At the PBEsol level, ordered In0.25Al0.5Ga0.25As0.75Sb0.25 (Cm, No. 8) shows an E_f of -0.3 eV per atom.